First-principles data

Compound	Symmetry	System	Method	Remark	Electron band mass [m_0]
monoclinic ordered MoSSe0.25Te0.75	Cm	-0.8% biaxial strain in the (100) plane	GLLB-SC	-	0.72
tetragonal GeHfO8Si2	I-4m2	-	DFT (PBEsol)	-	0.38
Sc3In2AlN6	C2/m	-	DFT (PBEsol)	-	0.53
Ca2TiZrO6	P4/mmm	at 8 GPa	r2SCAN meta-GGA	-	0.61
trigonal BaCd2P2	P-3m1	+1.6% biaxial strain in the (0001) plane	DFT (PBE)	doubtful	0.14
orthorhombic ordered Sn0.75Si0.25O2	Immm	-	revPBE	-	0.17
monoclinic ordered MgSn0.5Ge0.5N2	Pc	+2% biaxial strain in the (001) plane, other dimensions held	DFT (PBEsol)	-	0.18
WMo3S4Te4	Pm	+3% biaxial strain in the (001) plane	DFT-LDA	-	0.77
tetragonal AsBiO4	I-4	-	PBE+D3	-	1.33
tetragonal InN4Sc2Y	I-4m2	-	DFT (PBE)	-	0.31
tetragonal O3PbV	-	+2.25% biaxial strain in the (001) plane	r2SCAN meta-GGA	doubtful	2.87
Sn5MgO6	P4mm	-	DFT-LDA	-	0.35
ZrSnS3Se	P3m1	+1.5% uniaxial strain along [1-100]	DFT-LDA	doubtful: the gap is so narrow that the bands may be inverted	0.44
vacancy-ordered double perovskite Cl6Cs2Te	-	+2% biaxial strain in the (001) plane, other dimensions held	GLLB-SC	-	0.88
tetragonal Se4SnZr	I-4	+3% biaxial strain in the (001) plane	GLLB-SC	-	0.64
orthorhombic HfO6Si2	C222	-	DFT (PBEsol)	-	0.57
orthorhombic Hf3O8Sn	Fmm2	-	DFT (PBE)	-	0.77
CdZnSSe	Cm	-	DFT (PBE)	-	0.11
GaTe	-	2D form, +4% uniaxial strain in its plane, at right angles to a shortest lattice vector, other dimensions held	PBEsol+D3	-	0.21
monoclinic ordered Cd0.75Zn0.25S	Cm	-	r2SCAN meta-GGA	-	0.17
trigonal ordered Cs0.5Li0.5I	P-3m1	-	DFT (PBE)	-	0.36
hexagonal AlB5N6	P-62m	+3% uniaxial strain along [1-100], other dimensions held	GFN1-xTB (tight binding)	doubtful	1.28
monoclinic C2SiTi	Cm	on the lattice of HfSiC2	TPSS	-	0.97
rhombohedral GeLi2MoO6	R-3	at 6 GPa	DFT (PBEsol)	doubtful	1.48
tetragonal ordered Ca0.5Sr0.5SnO3	P4/mmm	-	DFT (PBE)	-	0.19
Ga2SeS	P63mc	+1% uniaxial strain along [1-100]	PBE+D3(BJ)	-	0.15
Ca2TiSiO6	Fm-3m	+4.5% biaxial strain in the (001) plane, other dimensions held	DFT (PBEsol)	-	1.14
defect chalcopyrite Ga2Se4Zn	I-4	-	GLLB-SC	-	0.16
Hf2N2O	C2/c	-2% biaxial strain in the (001) plane	DFT (PBEsol)	-	0.67
tetragonal Al2BiLaO6	P4/mmm	on the lattice of LaYAl2O6	DFT (PBEsol)	-	0.41
monoclinic ordered Mg2Zr0.5Hf0.5O4	C2/m	-	DFT (PBEsol)	-	1.15
rhombohedral ordered MgTe0.25Se0.75	R3m	-3% biaxial strain in the (0001) plane	r2SCAN meta-GGA	-	0.22